Calculated properties

[ωB97M-V//ωB97X-D3(BJ)] ionizing collision of an electron with a free SiCl(SH) molecule producing Si(SH) + Cl⁺ + 2e (remark: not checked against measurements): thermochemical threshold at 0 K = 17.42 eV
[B2GP-PLYP-D3(BJ)//ωB97X-D3(BJ)] gas-phase dissociative ionization e⁻ + 1,4-C6H4(NH2)2 → C6H6N⁺ (SMILES Nc1cc[c]cc1) + NH2 + 2 e⁻, parent molecule: 1,4-diaminobenzene (remark: this method's mean absolute error is over its lab check's limit): thermochemical threshold at 0 K = 12.04 eV
[B2GP-PLYP-D3(BJ)//ωB97X-D3(BJ)] the gas-phase dissociative ionization e⁻ + TiCpCl2 → TiCpCl⁺ + Cl + 2 e⁻ (remark: not checked against measurements): thermochemical threshold at 0 K = 11.21 eV
[PBE0-D3(BJ)//ωB97X-D3(BJ)] gas-phase ion-pair formation e⁻ + Hthd → (CH3)3CC(O)CHC(OH)C(CH2)(CH3)2⁺ (rearranged) + H⁻ + e⁻, parent molecule: 2,2,6,6-tetramethyl-3,5-heptanedione (enol) (remark: not checked against measurements): thermochemical threshold at 0 K = 8.77 eV